Simulation summary

When a BaCu₂Zn₃(213̄0) slab [No. 191] is calculated with r2SCAN+rVV10, the specific surface energy is 0.97 J/m².

When a spinel MnRh₂O₄(331) slab is calculated with r2SCAN+U, the specific surface energy is 1.80 J/m².

We ran r2SCAN on the (111) surface of NbMo [Cmmm] and found that its specific surface energy is 2.70 J/m².

We ran r2SCAN on a Mg₂ZnO₃(100) slab [No. 36] and found that its specific surface energy is 1.42 J/m².

When a Mg₂HgTe₃(100) slab [No. 44] is calculated with r2SCAN+rVV10, the specific surface energy is 0.40 J/m².

When a Ta₆Zn₇(022̄1) slab [No. 166] is calculated with r2SCAN, the specific surface energy is 2.43 J/m².

We ran r2SCAN on the (010) surface of Ra2ZrS4 [Pnma] (remark: perhaps lowered by a distortion) and found that its specific surface energy is 0.33 J/m².

When a Na₂Ca₃Si₃O₁₀(101̄) slab [No. 15] is calculated with r2SCAN, the specific surface energy is 0.87 J/m².